{"compound": "Mg2Ni3O8", "space_group": "C2/m", "system": "N substituting for O (next to 1 Mg and 2 Ni), 1 in 16", "method": "r²SCAN", "net spin magnetization integrated over the cell [μB]": 1, "maximum local spin moment [μB]": 0.755}
{"compound": "Au₃ZnSn₃", "space_group": "No. 148", "system": "(0001) surface, 11.5-Å-thick slab", "method": "HSE06", "calculated band gap [eV]": 0.0}
{"compound": "V3Se4", "space_group": "C2/m", "system": "(010) surface, 5.0 Å film", "method": "PBEsol", "remark": "not the ground state", "vacuum work function [eV]": 5.0}
{"compound": "Li2NiO6I", "space_group": "R3", "method": "r²SCAN", "remark": "doubtful", "N(E) within ~0.4 eV of E_F [states/eV per atom]": 0.406, "spin polarization near E_F [%]": -9.51}
{"compound": "MgHg2Te3", "space_group": "Cmc21", "method": "HSE06", "formation energy per atom [eV/atom]": -0.5}
{"compound": "PdAu₄Al", "space_group": "No. 38", "system": "(010) surface, 6.0-Å-thick slab", "method": "HISS+SOC", "remark": "doubtful: it includes the strain energy of another functional's geometry", "surface formation energy [J m-2]": 1.2}
{"compound": "Mg₃CdZn₂O₆", "space_group": "No. 21", "system": "point defect V_Mg× (site 1 of 2), pure-element reservoirs, 48-atom supercell", "method": "PBEsol", "E_f [eV]": 8.4}
{"compound": "Cs3H2F", "space_group": "I4/mmm", "method": "r²SCAN", "calculated smallest direct gap [eV]": 2.998}
{"compound": "Sc₅SbTe₄", "space_group": "No. 87", "system": "point defect V_Sc× (next to 2 Sb and 4 Te), pure-element reservoirs, 30-atom supercell", "method": "PET-MAD-S 1.6 (machine-learned potential)", "E_f [eV]": 0.8}
{"compound": "ordered Sc₀.₁₂₅Ga₀.₆₂₅Al₀.₂₅N", "space_group": "No. 8", "system": "point defect Fe_Ga (site 5 of 5), substitution level 1/10", "method": "r2SCANh", "calculated largest E_g near the Fermi energy [eV]": 2.767, "calculated ε(lowest unoccupied) − ε(highest occupied) [eV]": 2.767, "net spin magnetization integrated over the cell [μB]": 5, "maximum local spin moment [μB]": 3.857}
{"compound": "Ti₆MoCu", "space_group": "No. 139", "system": "(100) surface, 8.6-Å-thick slab", "method": "HSE06", "N(E) within ~0.2 eV of E_F [states/eV per atom]": 0.449}
{"compound": "Bi4SnSiO10", "space_group": "Cm", "method": "PBEsol", "remark": "doubtful: the cell and its end members may not have kept one structure", "excess enthalpy over a mechanical mixture of Cmc21 Bi₂SnO₅ and Cmc21 Bi₂SiO₅ [meV/atom]": 6.522}
{"compound": "LaTaN₂O", "space_group": "No. 42", "system": "point defect Ge_N (4-fold site), substitution level 1/12", "method": "SOGGA", "remark": "doubtful: it includes the strain energy of another functional's geometry", "energy of substitution [eV]": 5.6}
{"compound": "Bi₂SSe₂", "space_group": "No. 62", "method": "HISS", "calculated band gap [eV]": 1.9}
{"compound": "In7FeSe8", "space_group": "Pm", "system": "middle pair", "method": "LDA", "remark": "doubtful: it includes the strain energy of another functional's geometry", "pair interaction energy (negative = attractive) [eV]": -0.157}
{"compound": "Sc5Pd4Al", "space_group": "P4/mmm", "system": "(110) surface, 7.0 Å film", "method": "HSE06", "N(E) within ~0.2 eV of E_F [states/eV per atom]": 0.529}
{"compound": "ordered Ir₂Mg₀.₅Zn₀.₅Al", "space_group": "No. 139", "method": "LDA", "N(E) within ~0.4 eV of E_F [states/eV per atom]": 0.366, "excess enthalpy over a mechanical mixture of P4/mmm Ir₂ZnAl and P4/mmm Ir₂MgAl [meV/atom]": -5.524}
{"compound": "VSe₂ (vanadium diselenide)", "system": "point defect I_Se in a sheet, I doping level: 7.14%", "method": "HLE16", "remark": "doubtful", "vacuum work function [eV]": 6.7}
{"compound": "Fe2Co3", "space_group": "I4/mmm", "method": "HISS", "N(E) within ~0.4 eV of E_F [states/eV per atom]": 0.178, "spin polarization near E_F [%]": 7.40, "maximum local spin moment [μB]": 3.304}
{"compound": "Ga2S3", "space_group": "Cmc21", "system": "sheet, 2 layers", "method": "mBEEF", "IP [eV]": 7.2}
{"compound": "Cu₂HfSe₃", "space_group": "No. 11", "method": "r2SCAN+D3(BJ)", "average electron effective mass [m_e]": 0.50}
{"compound": "TaW₅Mo₆", "space_group": "No. 71", "system": "point defect V_W× (site 1 of 3), 24 atoms/cell", "method": "PBEsol", "N(E) within ~0.4 eV of E_F [states/eV per atom]": 0.623}
{"compound": "ordered CaSn₀.₅Ge₀.₅Se₂", "space_group": "No. 10", "system": "point defect V_Ge×, 32 atoms/cell", "method": "optB88-vdW", "calculated largest E_g near the Fermi energy [eV]": 1.353, "calculated ε(lowest unoccupied) − ε(highest occupied) [eV]": 0.000}
{"compound": "Sr₃Sn₂O₇", "space_group": "No. 63", "method": "PBEsol+D3(BJ)", "remark": "doubtful: it includes the strain energy of another functional's geometry", "formation energy per atom [eV/atom]": -2.6}
{"compound": "HgGe₂S₂", "space_group": "No. 166", "method": "optB88-vdW", "hole conductivity effective mass (directional harmonic mean) [m_e]": 0.456}
{"compound": "ScZr₄In₅", "space_group": "No. 123", "system": "(110) surface, 8.8-Å-thick slab", "method": "HSE06", "remark": "doubtful: it includes the strain energy of another functional's geometry", "surface formation energy [J m-2]": 1.3}
{"compound": "Ba2CuTeO6", "space_group": "C2/m", "system": "neutral Te vacancy (site 1 of 2), 40-atom cell", "method": "r²SCAN", "net spin magnetization integrated over the cell [μB]": 2, "maximum local spin moment [μB]": 0.658}
{"compound": "ordered AlP₀.₇₅As₀.₂₅", "space_group": "No. 38", "system": "point defect Pᵢ×, 32 atoms/cell", "method": "PBEsol", "calculated largest E_g near the Fermi energy [eV]": 0.205, "calculated ε(lowest unoccupied) − ε(highest occupied) [eV]": 0.000}
{"compound": "Y₃Sb₂Se", "space_group": "No. 164", "system": "(112̄0) surface, 6.4-Å-thick slab", "method": "HSE06", "calculated band gap [eV]": 0.0}
{"compound": "Zr₂Ni₂Au", "space_group": "No. 127", "system": "point defect W_Zr, substitution level 1/12", "method": "r²SCAN", "N(E) within ~0.4 eV of E_F [states/eV per atom]": 0.667}
{"compound": "NaAcPo₂", "space_group": "No. 166", "system": "(112̄0) surface, 9.6-Å-thick slab", "method": "PBEsol", "surface formation energy [J m-2]": 0.5}
{"compound": "Y₆Rh₅Pd", "space_group": "No. 65", "system": "(010) surface, 14.4-Å-thick slab", "method": "HSE06", "N(E) within ~0.2 eV of E_F [states/eV per atom]": 0.458}